First-principles data

A neutral Ga vacancy (site 1 of 4) in Ga4Se3S (Pmn21) (32-atom cell) was studied in PBEsol+D3 (remark: doubtful), where its net μ_spin per cell equals 0.003 μB and its largest atomic spin magnetic moment equals 0.000 μB.

Within rSCAN, Ti at the Cd position in wurtzite cadmium selenide (25% Ti) is found to have a net μ_spin per cell of 1.98 μB and a largest atomic spin magnetic moment of 1.407 μB.

Within DFT-LDA, neutral interstitial Li in tetragonal Li₂MgTiO₄ (I4̄m2) (40-atom cell) (remark: doubtful) is found to have a net μ_spin per cell of 0.029 μB and a largest atomic spin magnetic moment of 0.006 μB.

Within DFT-LDA, P substituting for O (site 1 of 2) in Al2O3 (Pbcn) (1 in 24) is found to have a net μ_spin per cell of 1 μB and a largest atomic spin magnetic moment of 0.290 μB.

Rh at the W position in tetragonal tungsten(VI) oxide (P4/ncc) (1 in 8) was studied in r2SCAN meta-GGA (remark: doubtful: the moment doesn't fit the electron count, so bands are partly filled on this k-mesh), where its net μ_spin per cell equals 2.852 μB and its largest atomic spin magnetic moment equals 0.986 μB.

Within r2SCAN+rVV10, a neutral S vacancy (site 1 of 3) in WMo3S6Te2 (P-6m2) (36-atom cell) (remark: doubtful) is found to have a net μ_spin per cell of 0.296 μB and a largest atomic spin magnetic moment of 0.041 μB.

Cd at the Ta position in M-yttrium tantalate (C2/c) (1 in 4) was studied in r2SCAN meta-GGA, where its net μ_spin per cell equals 3 μB and its largest atomic spin magnetic moment equals 0.667 μB.

A neutral Zn-site vacancy (site 2 of 2) in rhombohedral Mg₃CdZn₂S₆ (R3m) (48-atom cell) was studied in r2SCAN meta-GGA, where its net μ_spin per cell equals 1.925 μB and its largest atomic spin magnetic moment equals 0.421 μB.

Within DFT (PBEsol), a neutral H-site vacancy in orthorhombic SrPtH₄ (Immm) (36-atom cell) (remark: doubtful) is found to have a net μ_spin per cell of 0.999 μB.

Re substituting for Mn in MnI4 (P-1) (1 in 6) was studied in B1WC, where its net μ_spin per cell equals 18 μB and its largest atomic spin magnetic moment equals 3.957 μB.

Within DFT-LDA, In at the Hf position (site 2 of 4) in trigonal Hf₄SnS₃Se₇ (P3m1) (1 in 12) (remark: doubtful) is found to have a net μ_spin per cell of 0.177 μB and a largest atomic spin magnetic moment of 0.040 μB.

Within optB88-vdW, As at the C position in orthorhombic CN (Pnnm) (1 in 16) is found to have a net μ_spin per cell of 0.999 μB and a largest atomic spin magnetic moment of 0.195 μB.

Within r2SCAN meta-GGA, orthorhombic Co₂₅Pb₂ (Immm) (close pair) (remark: doubtful) is found to have a net μ_spin per cell of 45.3 μB and a pair interaction energy (negative = attractive) of 0.336 eV.

Within r2SCAN meta-GGA, In at the Sr position (site 2 of 2) in alpha-strontium metasilicate (1 in 6) is found to have a net μ_spin per cell of 1 μB and a largest atomic spin magnetic moment of 0.233 μB.

Within r2SCAN meta-GGA, a neutral Al-site vacancy (site 1 of 3) in monoclinic Al₆PAs₅ (C2) (48-atom cell) is found to have a net μ_spin per cell of 3 μB and a largest atomic spin magnetic moment of 0.374 μB.

Within r2SCAN meta-GGA, a neutral Ti-site vacancy in hexagonal TiSiO₄ (titanium orthosilicate) (P6₃mc) (36-atom cell) is found to have a net μ_spin per cell of 4 μB and a largest atomic spin magnetic moment of 0.721 μB.

Ta at the In position in InP (indium(III) phosphide) (1 in 16) was studied in MS-B86bl, where its net μ_spin per cell equals 2 μB and its largest atomic spin magnetic moment equals 1.043 μB.

Pd substituting for Cd in zinc-blende CdS (F-43m) (1 in 16) was studied in r2SCAN meta-GGA, where its net μ_spin per cell equals 2 μB and its largest atomic spin magnetic moment equals 0.917 μB.

Within r2SCAN meta-GGA, a neutral Mn-site vacancy (site 2 of 2) in triclinic LiMnPO₅ (P1̄) (32-atom cell) (remark: doubtful: a reported test of magnetic order or of stability may not show what is said of it) is found to have a net μ_spin per cell of 1 μB.

A neutral Fe-site vacancy in monoclinic LiMgFeO₃ (C2) (36-atom cell) was studied in r2SCAN meta-GGA, where its net μ_spin per cell equals 2 μB and its largest atomic spin magnetic moment equals 3.947 μB.

Within rMS-RPBEl, As at the Se position (site 2 of 5) in trigonal In₇GaTe₃Se₅ (P3m1) (1 in 15) (remark: doubtful: the moment doesn't fit the electron count, so bands are partly filled on this k-mesh) is found to have a net μ_spin per cell of 0.556 μB and a largest atomic spin magnetic moment of 0.081 μB.

Sn at the Li position in α-lithia (1 in 16) was studied in r2SCAN+rVV10, where its net μ_spin per cell equals 1 μB and its largest atomic spin magnetic moment equals 0.143 μB.

Within DFT (PBEsol), Sb at the Fe position in tetragonal K₂FeGeTe₄ (I4̄2m) (1 in 4) is found to have a net μ_spin per cell of 11 μB and a largest atomic spin magnetic moment of 3.221 μB.

A neutral Mg-site vacancy in monoclinic Li₂MgIrO₄ (P2/m) (32-atom cell) was studied in HSEsol, where its net μ_spin per cell equals 5.998 μB and its largest atomic spin magnetic moment equals 0.881 μB.

A neutral Zn-on-Ni antisite (site 1 of 2) in Ni4ZnO5 (C2/m) (30-atom cell) was studied in r2SCAN+rVV10 (remark: not the ground state), where its net μ_spin per cell equals 22 μB and its largest atomic spin magnetic moment equals 1.691 μB.

Lu substituting for Ag in AgBC4N4 (P-43m) (1 in 4) was studied in r2SCAN+D3(BJ), where its net μ_spin per cell equals 2 μB.

Within optB88-vdW, Sc at the W position in monoclinic WAlO₄ (C2/m) (1 in 6) is found to have a net μ_spin per cell of 1 μB and a largest atomic spin magnetic moment of 0.358 μB.

N substituting for O (site 4 of 6) in Ca2LaRuO6 (Pc) (1 in 24) was studied in r2SCAN+D3(BJ) (remark: not the ground state), where its net μ_spin per cell equals 9 μB and its largest atomic spin magnetic moment equals 1.786 μB.

Within r2SCAN+D3(BJ), P at the O position (4-fold site) in monoclinic Ba₂TlNbO₆ (C2/m) (1 in 24) is found to have a net μ_spin per cell of 1 μB and a largest atomic spin magnetic moment of 0.474 μB.

Ta at the Zn position in wurtzite zinc telluride (1 in 18) was studied in DSH, where its net μ_spin per cell equals 3 μB and its largest atomic spin magnetic moment equals 1.650 μB.

Within r2SCAN+rVV10, Ru at the Cu position in chalcopyrite copper gallium selenide (I4̄2d) (1 in 10) is found to have a net μ_spin per cell of 3 μB and a largest atomic spin magnetic moment of 1.945 μB.

Within r2SCAN+rVV10, neutral interstitial He in trigonal VBr₂ (vanadium(II) bromide) (P3̄m1) (27-atom cell) (remark: not the ground state) is found to have a net μ_spin per cell of 27 μB and a largest atomic spin magnetic moment of 2.719 μB.